Simulation summary

Formula; Symmetry; Case; Functional; Result; experiment
Fe1 O3 Tc1; P-1; -; r²SCAN+U; formation energy -1.63 eV atom⁻¹; -
Bi1 Cs2 Cu3 F11; Cm; -; r²SCAN+U; energy above the convex hull of competing phases 35 meV atom⁻¹; -
Ca4 O3; P4/mmm; -; DFT-r2SCAN; net magnetic moment μ 0.00 μ_B/atom; -
rutile-type zirconium dioxide; -; -; DFT-HSE06; formation energy -3.55 eV atom⁻¹; ZrO2 (baddeleyite, P21/c): formation enthalpy -1100.6 kJ/mol, or -3.8022 eV/atom (298 K)
Au3 O6 Y1; Pmmn; -; r²SCAN+rVV10; net magnetic moment μ 0.00 μ_B/atom; -
In2Tc2O7; Fd-3m; double counting: following, bands: r2scan, kelvin: 600; r²SCAN+DMFT at 600 K; proportion of states on the magnetic ions at the poorer edge of the DMFT band gap, defined as 0 if the gap is absent or set by a broad band 59 %; -
Ta1 Zn1; R-3m; -; DFT-r2SCAN; formation energy -0.14 eV atom⁻¹; -
post-perovskite CaPtO3; -; -; r²SCAN+rVV10; "shear modulus 83 GPa; Young's modulus E 215 GPa"; -